Computed values

We ran LDA on rescaled PBEsol geometries on the open [1-100] step on the (0001) surface of Ru (ruthenium) (P63/mmc) (vicinal (1 1 -2 14), 9.4 Å terraces, step height 1 ML, no reconstruction, avg. of 2 alternating steps) (remark: the same calculation in r2SCAN+rVV10 missed its lab check) and found that its step formation energy per period is 1267 meV and its step formation energy per length is 273.4 meV/Å.

We ran r²SCAN+rVV10 on rescaled PBEsol geometries on the [001] step on the (110) surface of NiAl (nickel monoaluminide) (Pm-3m) (unreconstructed single-layer step, vicinal (210) surface, terrace width 6.1 Å, second most stable edge termination in PBEsol at mid-range chemical potentials, lowest-coordinated atom Ni (CN 8), deficit of 0.5 Al atoms per period relative to bulk and terraces) (remark: this method missed its lab check) and found that its step formation energy per period (chemical potentials midway between the pure elements' limits) is 983 meV, its step formation energy per length (chemical potentials midway between the pure elements' limits) is 344.1 meV/Å, its step formation energy per period (Ni-rich, at pure Ni's chemical potential) is 639 meV and its step formation energy per period (Al-rich, at pure Al's chemical potential) is 1328 meV.

We ran PBEsol on the [001] step on the (110) surface of WSi2 (tungsten disilicide) (C11b structure, unreconstructed, one layer high, from the vicinal (210) surface with terraces 6.8 Å wide) (remark: the same calculation in r2SCAN+rVV10 missed its lab check) and found that its step formation energy per period is 1157 meV and its step formation energy per length is 148.0 meV/Å.

We ran r²SCAN+rVV10 on rescaled PBEsol geometries on the densely packed, square-faceted A step on the (111) facet of NiSi2 (nickel disilicide) (fluorite-type, no reconstruction, one-trilayer-high step from the (223) vicinal surface, 15.4 Å wide terraces with full Si-Ni-Si termination, edge termination ranked third in stability by PBEsol at the midpoint of the chemical potential range, minimum coordination number 4 (on Ni), Si-deficient by 1 atom per period with respect to the crystal and its terraces) (remark: this method missed its lab check) and found that its step formation energy per period (chemical potentials midway between the pure elements' limits) is 1044 meV, its step formation energy per length (chemical potentials midway between the pure elements' limits) is 274.7 meV/Å, its step formation energy per period (Ni-rich, at pure Ni's chemical potential) is 773 meV and its step formation energy per period (Si-rich, at pure Si's chemical potential) is 1316 meV.

We ran LDA on rescaled PBEsol geometries on the [001] step on the (110) surface of RuAl (ruthenium aluminide) (Pm-3m) (unreconstructed single-layer step, vicinal (430) surface, terrace width 14.7 Å, second most stable edge termination in PBEsol at mid-range chemical potentials, lowest-coordinated atom Ru (CN 8), deficit of 0.5 Al atoms per period relative to bulk and terraces) (remark: the same calculation in r2SCAN+rVV10 missed its lab check; the unreconstructed terrace may be unstable against steps) and found that its step formation energy per period (chemical potentials midway between the pure elements' limits) is 1375 meV, its step formation energy per length (chemical potentials midway between the pure elements' limits) is 464.2 meV/Å, its step formation energy per period (Ru-rich, at pure Ru's chemical potential) is 1060 meV and its step formation energy per period (Al-rich, at pure Al's chemical potential) is 1689 meV.

We ran LDA on rescaled PBEsol geometries on the densely packed, square-faceted A step on the (111) facet of Cu (copper) (Fm-3m) (no reconstruction, monolayer-high, from the (112) vicinal surface with 5.8 Å wide terraces) (remark: the same calculation in r2SCAN+rVV10 missed its lab check) and found that its step formation energy per period is 333 meV and its step formation energy per length is 133.7 meV/Å.

When the step along [010] on the (100) surface of Ir (Fm-3m) (unreconstructed, one layer high, from the vicinal (301) surface with terraces 5.8 Å wide) is calculated with r²SCAN+rVV10 on rescaled PBEsol geometries (remark: this method missed its lab check), the step formation energy per period is 534 meV and the step formation energy per length is 138.8 meV/Å.

When the step along [001] on the (110) surface of MoSi2 (C11b structure, unreconstructed, one layer high, from the vicinal (310) surface with terraces 4.5 Å wide) is calculated with PBEsol (remark: the same calculation in r2SCAN+rVV10 missed its lab check), the step formation energy per period is 1478 meV and the step formation energy per length is 189.0 meV/Å.